Computed values

When the (010) surface plane of WRu6Al5 (Cmmm, orthorhombic) (t_film = 6.3 Å) is calculated with r2SCAN+SOC, the N(E) within ~0.2 eV of EF is 0.626 states/eV per atom.
When Ca2CdI6 (C2/m, monoclinic) is calculated with DFT (LDA) (remark: doubtful: it includes the strain energy of another functional's geometry), the formation energy from the elements is -1.6 eV/atom.
We ran SevenNet-0+D3(BJ) (machine-learned potential) on Ca4O3F2 (C2/m, monoclinic) and found that its lowest optical-branch frequency at the BZ center (negative for an imaginary mode) is 117.3 cm⁻¹.
We ran r2SCAN+rVV10 on a neutral Ni vacancy (next to 8 Ni, 2 Ru and 2 Zn) in RuNi6Zn (P4/mmm) (32-atom cell, from the pure elements) (remark: doubtful: it includes the strain energy of another functional's geometry) and found that its E_f is 0.1 eV.
When LaYb3S6 (P21/m, monoclinic) is calculated with DFT (r2SCAN) (remark: doubtful), the N(E) within ~0.4 eV of EF is 3.247 states/eV per atom.
When the (110) surface plane of Mn2RuSn (F-43m, cubic) (t_film = 8.6 Å) is calculated with DFT (LDA) (remark: doubtful), the work function is 4.7 eV.
When CaMg2AsSb (P3m1) is calculated with DFT-PBEsol, the mean atomic volume is 25 Å3/atom.
When the (11-20) surface of LaSeF (P63/mmc) (6.3 Å film) is calculated with DFT-PBEsol, the conduction band minimum below the vacuum level is 2.8 eV.
We ran hybrid DFT (HSE06) on Mo substituting for Zr (Mo_Zr) (site 2 of 2) in Hf4Zr3N8 (C2/m, monoclinic) (1 of 6 replaced) and found that its substitution energy E_sub is 3.7 eV.
We ran DFT (r2SCAN) on Ga4N2PAs (Cm, monoclinic) and found that its minimum atomic pair distance r_min is 1.950 Å.
We ran PBEsol+U on Y3PdIn5 (P-62m) and found that its mean atomic volume is 23 Å3/atom.
We ran MGGAC on Fe6BSi2 (P-62m) and found that its N(E) within ~0.4 eV of EF is 0.412 states/eV per atom, its spin polarization near EF is -57.04 % and its largest atomic spin magnetic moment is 2.498 Bohr magnetons.